Calculated properties

| Formula | Space group | Case | Method | Remark | net magnetic moment μ [μ_B/atom] |
|---|---|---|---|---|---|
| AlCoP2S6 | - | sheet | DFT (LDA) | - | 0.2 |
| La2MoN2O2 | P-6m2, No. 187 | at 1.5 GPa | WC | - | 0.1 |
| Sr2TiRuO6 | P4/mmm, No. 123 | - | revTPSS | doubtful | 0.1 |
| Gd3ZnGaS7 | P63, No. 173 | - | PBE+U | - | 1.8 |
| TiCr2Ge6 | C222, No. 21 | - | BLYP | - | 0.3 |
| CoAg | P63/mmc, No. 194 | ferromagnetic | PW91+SOC | - | 0.9 |
| TmNi2B2C | I4/mmm, No. 139 | applied [001]–[100] shear of +1.5% | DFT-PBE | - | 0.2 |
| Fe3NiB2 | Fmm2, No. 42 | applied [100]–[010] shear of +2.4% | DFT-PBE | - | 1.1 |
| YBaCuFeO5 | P4mm, No. 99 | -1.5% (001) biaxial strain | DFT-PBE | - | 0.5 |
| Ca2Mn2Ga | C2/c | - | DFT-PBE | - | 0.0 |
| NiSc | Pm-3m, No. 221 | using the NiTi cell parameters | DFT (LDA) | - | 0.0 |
| CsYV2O7 | Pmc21, No. 26 | - | PBE+U | - | 0.0 |
| Mo2V2S7Te | P3m1, No. 156 | - | DFT (LDA) | - | 0.0 |
| V3Al2B | P4132, No. 213 | - | DFT-PBE | - | 0.0 |
| Mn2Ir3Pt3B2 | P4mm, No. 99 | - | DFT-PBEsol | - | 1.0 |
| Sr2RhO4 | I4/mmm | at 9 GPa | DFT-PBE | - | 0.1 |
| Sr2MnCoO6 | Fm-3m, No. 225 | -1.6% [110] uniaxial strain | DFT-PBE | - | 0.6 |
| TaWCo6 | P4/mmm, No. 123 | -3.6% [110] uniaxial strain | DFT-PBE | - | 0.1 |
| SrCu2B2O6 | I4/mcm, No. 140 | - | LAK | not the ground state | 0.2 |
| NiCr2S4 | Fd-3m | - | DFT (LDA) | - | 0.6 |
| Ni3Ir | Pmm2 | on the lattice of Ru3Ir | DFT (LDA) | - | 0.5 |
| MnFeNi6 | P4/mmm, No. 123 | +1.5% (100) biaxial strain | DFT (r2SCAN) | - | 1.3 |
| ZnCdCuO3 | P4mm, No. 99 | - | DFT (r2SCAN) | - | 0.0 |
| MnFe2Co4Ni5 | Pmm2, No. 25 | +0.8% (001) biaxial strain | DFT-PBE | - | 1.5 |